Simulation summary

| formula | space group | case | method | remark | result |
|---|---|---|---|---|---|
| Pt<sub>2</sub>Cu<sub>3</sub> | No. 6 | N<sub>i</sub> (q = 0) center, copper-rich, 30 atoms/cell | SevenNet-0 (machine-learned potential) | - | formation enthalpy 1.75 eV |
| CdClI | - | Br<sub>Cl</sub> center in a sheet, 1 in every 12 substituted | DFT-LDA | - | ionisation energy 6.29 eV |
| CaPdAuGa<sub>2</sub> | No. 129 | (100)-oriented surface, 4.2 Å thick film | DFT (PBEsol) | - | computed electronic band gap 0.00 eV |
| NiSi2 | Fm-3m | Mg substituting for Ni, 1 in 16 | DFT-LDA | doubtful: it includes the strain energy of another functional's geometry | substitution energy E<sub>sub</sub> 4.35 eV |
| ordered Al<sub>2</sub>Te<sub>1.5</sub>S<sub>1.5</sub> | No. 8 | - | PET-OMat-S (machine-learned potential) | - | G<sub>Hill</sub> 18.05 GPa; VRH Young's modulus 44.42 GPa; maximum phonon frequency at Γ (simulation cell) 441.3 cm-1; alloy formation enthalpy from the I41md parent compounds Al<sub>2</sub>S<sub>3</sub> and Al<sub>2</sub>Te<sub>3</sub> -14.14 meV atom⁻¹; isotropic Poisson ratio (VRH) 0.230; longitudinal sound velocity v<sub>l</sub> (polycrystalline) 3.894 km s⁻¹ |
| ordered Sr<sub>0.5</sub>Ca<sub>0.5</sub>Ge<sub>2</sub>O<sub>5</sub> | No. 1 | - | DFT-LDA | - | electron band mass 0.34 mₑ |
| ordered LiMg<sub>0.5</sub>Cd<sub>0.5</sub>Bi | No. 115 | Ag<sub>Mg</sub> center, 1 in every 4 substituted | HSE06 hybrid DFT | doubtful: it includes the strain energy of another functional's geometry | substitution energy E<sub>sub</sub> 1.16 eV |
| MgIrP | No. 189 | As<sub>P</sub> center (next to 3 Ir and 6 Mg), 5.56% As-doped | r2SCAN meta-GGA | - | mean density of states in a window of roughly ±0.4 eV centred on E<sub>F</sub> 0.215 states/eV per atom |
| AgRh<sub>3</sub>Pt<sub>5</sub> | No. 42 | - | r²SCAN+rVV10 | - | mean density of states in a window of roughly ±0.4 eV centred on E<sub>F</sub> 1.529 states/eV per atom |
| Al<sub>3</sub>PAs<sub>2</sub> | No. 5 | V<sub>Al</sub> (q = 0) center (site 3 of 3), 48 atoms per supercell, pure elements as reference | HSE06 hybrid DFT | doubtful: it includes the strain energy of another functional's geometry | formation enthalpy 5.60 eV |
| In<sub>2</sub>HfSiO<sub>7</sub> | No. 8 | - | vdW-DF3-opt1 | doubtful: the cell and its end members may not have kept one structure | alloy formation enthalpy from the C2/m parent compounds In<sub>2</sub>Hf<sub>2</sub>O<sub>7</sub> and In<sub>2</sub>Si<sub>2</sub>O<sub>7</sub> 0.583 meV atom⁻¹ |
| MnCo<sub>4</sub>Ni<sub>4</sub> | No. 139 | (100)-oriented surface, 14.8 Å thick film | DFT (PBEsol) | - | specific surface energy 2.76 J/m^2 |